Calculated properties

the reaction Ti(HN(CH3)2)N* → TiN* + HN(CH3)2* on N/Ti-terminated TiN(100) was studied in rev-vdW-DF2 (remark: this method puts whole depositions too far uphill), where its reaction energy at infinite separation of the adsorbed species equals 0.34 eV. the elementary step CCHCHCHCC* + * → CCHCHCHC* + C* on Ir(211) was studied in r2SCAN+rVV10//rev-vdW-DF2 (remark: not checked against measurements), where its reaction energy at infinite separation of the adsorbed species equals -0.20 eV. H loss from cyclo[CH(O)CH2CH2CHCHCH2CH2CH]* to the surface, giving cyclo[C(O)CH2CH2CHCHCH2CH2CH]* + H*, on Cu(111) was studied in optB88-vdW//rev-vdW-DF2 (remark: not checked against measurements), where its reaction energy at infinite separation of the adsorbed species equals -0.25 eV. Within HSE06-D3(BJ)//r2SCAN+rVV10 with a ωB97M-V cluster correction, the etch step (*Si)GeH2(OH) → *SiH + GeH(OH)(g) (GeH(OH) leaving) on hydrogen-terminated silicon (111) with one Si-H bond per top-layer atom (A_cell = 1.15 nm²) (remark: not checked against measurements) is found to have a reaction energy (to the adsorbed products, before desorption) of 1.00 eV. CH3CCHC(CH3)O(ads) → CH3CCHC(CH2)O(ads) + H(ads) on CoSi(100) with mixed Co/Si termination was studied in optB88-vdW//rev-vdW-DF2 (remark: not checked against measurements), where its reaction energy at infinite separation of the adsorbed species equals 0.17 eV. the dissociation step *CCHCH(O)CCC → *CCCCHO + *CHC on the (10-11) facet of Ru was studied in r2SCAN+rVV10//rev-vdW-DF2 (remark: not checked against measurements), where its reaction energy at infinite separation of the adsorbed species equals -0.74 eV. BH3* + Br* → BH2* + HBr* on Mo(110) (6.2 Br/nm² precoverage) (slab cell with a surface area of 1.12 nm²) was studied in r2SCAN+rVV10//rev-vdW-DF2 (remark: not checked against measurements), where its reaction energy at infinite separation of the adsorbed species equals 2.06 eV. CH2C(ads) → CHC(ads) + H(ads) on Ti5Si3(0001) with mixed Si/Ti termination was studied in r2SCAN+rVV10//rev-vdW-DF2 (remark: not checked against measurements; run without spin, with rev-vdW-DF2's change with spin added; the program warned about an electronic state), where its reaction energy at infinite separation of the adsorbed species equals -1.88 eV.